DFT (PBEsol) gives the Pt<sub>B</sub><sup>0</sup> defect in trigonal LaPt<sub>3</sub>PdB (P-31m) (36 atoms per supercell) a mean density of states in a window of roughly ±0.4 eV centred on E<sub>F</sub> of 0.411 states/eV per atom.
OFR2 gives the C<sub>i</sub><sup>0</sup> defect in cubic TaNi<sub>4</sub>Cu (F-43m) (24 atoms per supercell) a mean density of states in a window of roughly ±0.4 eV centred on E<sub>F</sub> of 0.687 states/eV per atom.
r²SCAN+SOC predicts that monoclinic Sn<sub>5</sub>Te<sub>6</sub> (C2/m) has a mean density of states in a window of roughly ±0.4 eV centred on E<sub>F</sub> of 0.471 states/eV per atom.
optB88-vdW predicts that monoclinic AuCu<sub>6</sub>Sn<sub>5</sub> (Pm) has a mean density of states in a window of roughly ±0.4 eV centred on E<sub>F</sub> of 0.369 states/eV per atom.
DFT (PBEsol) predicts that Au8In3 (C2/m) has a mean density of states in a window of roughly ±0.4 eV centred on E<sub>F</sub> of 0.269 states/eV per atom.
BLYP gives Ni4CuIn (F-43m) (remark: not the ground state; doubtful) a mean density of states in a window of roughly ±0.4 eV centred on E<sub>F</sub> of 0.979 states/eV per atom.
DFT (PBEsol) gives the Va<sub>Ti</sub><sup>0</sup> defect (next to 8 Ti and 4 Zn) in tetragonal Ti<sub>4</sub>Zn (I4/mmm) (25 atoms per supercell) a mean density of states in a window of roughly ±0.4 eV centred on E<sub>F</sub> of 1.205 states/eV per atom.
HSE06 hybrid DFT predicts that the Rh<sub>Cu</sub><sup>0</sup> defect in tetragonal ScRhCu<sub>2</sub> (P4/mmm) (32 atoms per supercell) has a mean density of states in a window of roughly ±0.4 eV centred on E<sub>F</sub> of 0.133 states/eV per atom.
r²SCAN+SOC gives the Al<sub>Mg</sub> defect in orthorhombic MgIrP (Pnma) (1/8 substitution) a mean density of states in a window of roughly ±0.4 eV centred on E<sub>F</sub> of 0.296 states/eV per atom.
r2SCAN meta-GGA predicts that O substituting for N in Ti4InBiN2 (P-6m2) (1 in 8) has a mean density of states in a window of roughly ±0.4 eV centred on E<sub>F</sub> of 0.605 states/eV per atom.
r2SCAN meta-GGA predicts that the H<sub>i</sub><sup>0</sup> defect in tetragonal La<sub>2</sub>ScZn (P4mm) (32 atoms per supercell) has a mean density of states in a window of roughly ±0.4 eV centred on E<sub>F</sub> of 1.130 states/eV per atom.
HSE06 hybrid DFT gives SrAgAl6 (P4/mmm) a mean density of states in a window of roughly ±0.4 eV centred on E<sub>F</sub> of 0.238 states/eV per atom.